Computed values

Calculations on 2H-LiNbSe2 (P63/mmc) with a calculation of effective masses (r2SCAN on HSE06's structure, without spin-orbit coupling) yield an average effective mass of holes of 0.67 mₑ, a m*$_{DOS}$,e of 1.85 mₑ, an electron effective mass in the lightest direction of 0.44 mₑ, an electron effective mass in the heaviest direction of 0.66 mₑ, a vertical energy gap from the conduction band edge to the next band up of 0.76 eV and a DOS effective mass m$_d$* for holes of 0.66 mₑ.
With r2SCAN+rVV10, averaged at 300 K, we obtain for K2AgAsCl6 (I4/m) an average effective mass of holes of 0.51 mₑ.
Calculations on Cu3Al3Ge8Se14 (C2) with r2SCAN, averaged at 300 K yield an average effective mass of holes of 1.20 mₑ.
With r2SCAN, averaged at 300 K, we obtain for NaScO$_2$ (I4$_1$/amd) an average effective mass of holes of 2.54 mₑ.
Calculations on Fe2Ga2S5 (P-3m1) with r2SCAN+rVV10, averaged at 300 K yield an average effective mass of holes of 3.41 mₑ.
Calculations on TlBa2Nb3O10 (P4/mmm) with r2SCAN, averaged at 300 K yield an average effective mass of holes of 2.18 mₑ.
With r2SCAN+rVV10, averaged at 300 K, we obtain for KH$_2$SI (Pmma) an average effective mass of holes of 1.88 mₑ.
Calculations on YZn$_3$N$_3$ (P6$_3$/mmc) with a calculation of effective masses (r2SCAN on HSE06's structure, without spin-orbit coupling) yield an average effective mass of holes of 0.87 mₑ, a m*$_{DOS}$,e of 0.16 mₑ, an electron effective mass in the lightest direction of 0.16 mₑ, an electron effective mass in the heaviest direction of 0.19 mₑ, a vertical energy gap from the conduction band edge to the next band up of 1.27 eV and a DOS effective mass m$_d$* for holes of 1.62 mₑ.
With r2SCAN+rVV10, averaged at 300 K, we obtain for In3Si2H2S3 (P21/m) an average effective mass of holes of 0.37 mₑ.
With a calculation of effective masses (r2SCAN on HSE06's structure, without spin-orbit coupling), we obtain for NaBeP (P4/nmm) an average effective mass of holes of 0.42 mₑ, a m*$_{DOS}$,e of 1.03 mₑ, an electron effective mass in the lightest direction of 0.33 mₑ, an electron effective mass in the heaviest direction of 2.66 mₑ, a vertical energy gap from the conduction band edge to the next band up of 0.57 eV and a DOS effective mass m$_d$* for holes of 2.25 mₑ.
Calculations on Hg$_3$Se$_2$Cl$_2$ (P$\bar{4}$m2) with r2SCAN+rVV10, averaged at 300 K yield an average effective mass of holes of 0.90 mₑ.
Calculations on BaSn$_2$O$_3$ (R$\bar{3}$m) with r2SCAN, averaged at 300 K yield an average effective mass of holes of 0.18 mₑ.
Calculations on NaZnP (P6$_3$/mmc) with r2SCAN, averaged at 300 K yield an average effective mass of holes of 0.44 mₑ.
Calculations on SnGeO$_3$ (R$\bar{3}$) with r2SCAN, averaged at 300 K yield an average effective mass of holes of 0.57 mₑ.
With r2SCAN, averaged at 300 K, we obtain for hafnium oxysulfide (P2$_1$3) an average effective mass of holes of 1.28 mₑ.
With r2SCAN, averaged at 300 K, we obtain for NbSe2Br2 (C2/m) an average effective mass of holes of 2.04 mₑ.